Calculated properties

crystal & symmetry & case & theory & remark & result \\
\hline
Sc9Bi5O5 & P4/n & compare: mixture & PBEsol against the same mixture relaxed again & - & E(compound) − E(competing-phase mixture) in PBEsol 4 meV per atom \\
Sr₈Hf₃Ge₅O₂₄ & I4/mmm & - & DFT-r2SCAN & - & heat of formation -2.92 eV/atom \\
Nd₅Zn₄I & P4/mmm & - & r2SCAN+rVV10 & - & area-weighted mean surface energy from the Wulff construction 0.51 J m⁻²; surface area fraction of the dominant form on the equilibrium crystal shape 66 %; particle flatness (Wulff model) 3.81; elongation of the equilibrium morphology 1; 5 nm particle formation energy -0.316 eV/atom \\
CuPO₃ & Pnma & - & DFT-HSE06 & - & computed E_g (direct) 3.82 eV \\
Nb7MoCo8Sn8 & F-43m & (210) surface, no spin & DFT-r2SCAN & - & γ_surf 2.33 J m⁻² \\
Ba₉Sc₂Hf₆O₂₃F₂ & I4/mmm & - & DFT-r2SCAN & - & modulus of elasticity in shear 83 GPa; Young's modulus E 209 GPa \\
Sr3PtHf2O9 & P21/c & - & DFT-HSE06 & - & computed VBM–CBM gap 4.20 eV \\
EuHg₂₃Cd₈S₃₂ & P-42m & - & r2SCAN+rVV10 & the magnetic order is undecided & magnetic moment per atom 0.11 μ_B/atom \\
Fe₃Pd & Pm-3n & - & DFT-r2SCAN & - & ρ 8.71 g/cm^3; energy relative to the most stable decomposition products 64 meV per atom; cohesive energy of the solid 4.53 eV/atom; density of states at the Fermi level 0.60 per eV per atom \\
ZnBe₄S₅ & Cmc2₁ & - & r2SCAN, averaged at 300 K, over all directions & - & average hole effective mass 1.03 m0 \\
Cs₃ZnF₅ & I4/mcm & - & DFT-r2SCAN & - & incompressibility 25 GPa \\
Ta₄C₃ & R3m & - & DFT-r2SCAN & - & magnetic moment per atom 0.00 μ_B/atom \\
Ba₂₄HgHf₅O₃₆(1-11) & P-1 & - & DFT-r2SCAN & may be polar & γ_surf 0.76 J m⁻² \\
Mg15Ti16RuO48 & R3 & start: HSE06 & G0W0@HSE06 with spin-orbit coupling & - & computed VBM–CBM gap 3.13 eV \\
Y₉Co₈Ga₇ & Pm & neutral Y monovacancy & DFT-r2SCAN & - & change in total cell magnetization due to one vacancy 0.39 Bohr magnetons \\
lanthanum oxyiodide & I4/mmm & - & DFT-r2SCAN & - & heat of formation -3.07 eV/atom \\
GdCuGaGe₂₄Si₃₂P₅ & P1 & - & DFT-HSE06 & - & computed VBM–CBM gap 0.62 eV \\
Sc₂HfSe₅ & C2/m & - & r2SCAN+rVV10 & - & area-weighted mean surface energy from the Wulff construction 0.51 J m⁻²; surface area fraction of the dominant form on the equilibrium crystal shape 43 %; particle flatness (Wulff model) 1.97; elongation of the equilibrium morphology 1.07; equilibrium morphology sphericity 0.82; 5 nm particle formation energy -1.665 eV/atom \\
SrSnAs2 & P21/c & - & DFT-r2SCAN & - & computed VBM–CBM gap 0.62 eV \\
Fe₂₆Pt₃ & I4/mmm & - & DFT-r2SCAN & - & atomic volume 12.2 Å^3/atom \\
Cu2BeGeSe4 & I-4 & - & DFT-r2SCAN & - & computed VBM–CBM gap 0.61 eV \\
BaSrC₄ & C2 & - & DFT-HSE06 & - & computed E_g (direct) 3.50 eV; computed E_g^SOC 3.31 eV \\
MgZr6N8 & Fm-3m & - & DFT-PBEsol & - & atomic volume 12.1 Å^3/atom \\
Hf₈Ti₂₄CuC₂₀S₁₆(0001) & P-3m1 & - & DFT-r2SCAN & - & r2SCAN-calculated hydrogen adsorption energy ΔE_H -0.13 eV; r²SCAN adsorption energy of OH 0.90 eV; ΔE(H*) − ΔE(OH*) computed with r2SCAN -1.03 eV \\
tetragonal tin monophosphide(110) & - & - & DFT-r2SCAN & - & WF 4.29 eV \\
Li₅Ga₄Al₁₁O₁₀N₁₀ & Pmc2₁ & - & DFT-HSE06 & - & atomic volume 10.4 Å^3/atom \\
B₂SeS & R3m & - & DFT-HSE06 & - & computed E_g (direct) 4.31 eV; computed E_g^SOC 3.47 eV; ρ 3.21 g/cm^3; energy relative to the most stable decomposition products 48 meV per atom \\
Y₂Be₁₇ & R-3m & - & DFT-r2SCAN & - & heat of formation -0.14 eV/atom \\
HfWC2 & R3m & - & DFT-r2SCAN & - & incompressibility 318 GPa \\
NiGeO₃ & R-3 & - & DFT-r2SCAN & - & incompressibility 218 GPa \\
BaYSn₂Se(001) & P4/nmm & - & r2SCAN+rVV10 & - & WF 1.95 eV \\
Cs₂CuP & Cmcm & - & r2SCAN+rVV10 & - & modulus of elasticity in shear 7 GPa; Young's modulus E 18 GPa \\